Simulation summary

When the (001) surface plane of baryte (barium sulphate) (7.1 Å thick layer) is calculated with HSE12 (remark: doubtful: it includes the strain energy of another functional's geometry), the surface energy is 0.34 J m-2.
We ran HSEsol on the (010) surface of HfPTe in Immm (11.1 Å film) (remark: doubtful: it includes the strain energy of another functional's geometry) and found that its surface energy is 0.48 J m-2.
When the (100) BaFeLaO4 surface in I4mm (7.5 Å thick layer) is calculated with PBEsol, the surface energy is 0.95 J m-2.
We ran HSEsol on the (10-11) Se3Ti2 surface in R-3c (10.3 Å thick layer) (remark: doubtful: it includes the strain energy of another functional's geometry) and found that its surface energy is 0.91 J m-2.
When the (100) surface of PdCu8 in I4/mmm (7.6 Å film) is calculated with PBEsol, the surface energy is 1.92 J m-2.
We ran HSE06 on the (11-20) surface of MgCd3SeTe3 in P3m1 (6.8 Å film) and found that its surface energy is 0.25 J m-2.
When the (110) LiNaSe2Zn surface in C2/m (7.6 Å thick layer) is calculated with optB88-vdW (remark: doubtful: it includes the strain energy of another functional's geometry), the surface energy is 0.59 J m-2.
When the (100) K2O4PTl surface in Imm2 (11.3 Å thick layer) is calculated with PBEsol, the surface energy is 0.31 J m-2.
We ran PBEsol on the (110) surface of RhNi4 in I4/mmm (7.2 Å film) and found that its surface energy is 2.55 J m-2.
We ran HSE06 on the (010) Cd2MgO3 surface in Cc (5.2 Å thick layer) and found that its surface energy is 1.04 J m-2.
When the (010) Ag3Pt surface in C2/m (4.2 Å thick layer) is calculated with HSE06 (remark: doubtful: it includes the strain energy of another functional's geometry), the surface energy is 1.15 J m-2.
When the (100) La2PdRh2 surface in P4/mbm (11.0 Å thick layer) is calculated with rev-vdW-DF2 (remark: doubtful: it includes the strain energy of another functional's geometry), the surface energy is 1.32 J m-2.
When the (110) surface of Mo4Cr in I4/m (14.6 Å film) is calculated with HSE06 (remark: doubtful: it includes the strain energy of another functional's geometry), the surface energy is 3.55 J m-2.
We ran HISS on the (11-20) Co2Fe2NiPt surface in P-3m1 (8.1 Å thick layer) (remark: doubtful: it includes the strain energy of another functional's geometry) and found that its surface energy is 1.90 J m-2.
When the (11-20) As2HgK2Na2 surface in R-3m (10.6 Å thick layer) is calculated with LDA (remark: doubtful: it includes the strain energy of another functional's geometry), the surface energy is 0.30 J m-2.
When the (001) Pt5RhTa6 surface in Immm (11.8 Å thick layer) is calculated with PET-OMat-S (machine-learned potential), the surface energy is 2.45 J m-2.
We ran r2SCAN on the (11-20) AuBi2Te surface in R-3m (6.3 Å thick layer) and found that its surface energy is 0.40 J m-2.
When the (100) surface of BaPd2Sb2 in P4/nmm (7.1 Å film) is calculated with HSE12s (remark: doubtful: it includes the strain energy of another functional's geometry), the surface energy is 0.72 J m-2.
When the (100) C6Hf2Ta3V surface in C2/m (14.1 Å thick layer) is calculated with LDA (remark: doubtful: it includes the strain energy of another functional's geometry), the surface energy is 4.05 J m-2.
When the (001) surface of Ta2WC3 in I4/mmm (6.6 Å film) is calculated with TM (remark: doubtful: it includes the strain energy of another functional's geometry), the surface energy is 1.77 J m-2.
We ran MS1 on the (100) surface plane of orthorhombic gersdorffite (nickel arsenide sulfide) (11.2 Å thick layer) (remark: doubtful: it includes the strain energy of another functional's geometry) and found that its surface energy is 0.44 J m-2.
When the (11-20) CuH6IrK2 surface in P-3m1 (11.3 Å thick layer) is calculated with PBEsol, the surface energy is 0.34 J m-2.
When the (110) IrRhSiZn surface in F-43m (6.3 Å thick layer) is calculated with BEEF-vdW (remark: doubtful: it includes the strain energy of another functional's geometry), the surface energy is 1.24 J m-2.
We ran HSE06 on the (10-11) Si3Yb5 surface in P63/mcm (4.8 Å thick layer) (remark: doubtful: it includes the strain energy of another functional's geometry) and found that its surface energy is 0.62 J m-2.
When the (010) AsB3NP surface in Cm (8.9 Å thick layer) is calculated with r2SCAN+D4, the surface energy is -0.09 J m-2.
When the (110) surface plane of CdGeN2 (cadmium germanium nitride) in I-42d (8.6 Å thick layer) is calculated with PBEsol+D3(BJ) (remark: doubtful: it includes the strain energy of another functional's geometry), the surface energy is 2.00 J m-2.
We ran SevenNet-l3i5 (machine-learned potential) on the (11-20) surface of Ba2SrCa in R3m (8.3 Å film) (remark: doubtful: the cells may differ in a second way, such as a distortion that only some of them made, so their differences needn't come from the stated change) and found that its surface energy is 0.18 J m-2.
When the (110) NbTi2Zn3 surface in P4/mmm (6.0 Å thick layer) is calculated with PBEsol, the surface energy is 2.06 J m-2.
When the (100) Co5Ga2Mn surface in I4/mmm (6.0 Å thick layer) is calculated with HSE06 (remark: doubtful: it includes the strain energy of another functional's geometry), the surface energy is 1.47 J m-2.
When the (11-20) Mn3N surface in P-6m2 (6.4 Å thick layer) is calculated with r2SCAN (remark: doubtful), the surface energy is 1.43 J m-2.
We ran PBEsol on the (11-20) surface of MgCd2ZnS4 in R3m (10.0 Å film) and found that its surface energy is 0.46 J m-2.
When the (10-10) surface of Sc3As2S in P-3m1 (16.3 Å film) is calculated with PBEsol, the surface energy is 1.96 J m-2.